DFT results

We ran r2SCAN+U on chromium arsenate (CrAsO4) (Cmcm) and found that its pressure coefficient of the band gap dE_g/dP is 21.8 meV/GPa, its calculated bandgap volume deformation potential α_V is -2.37 eV, its calculated direct-gap volume deformation potential a_V is -2.37 eV, its d(log moment)/d(log volume) is 0.12 and its K is 109 GPa.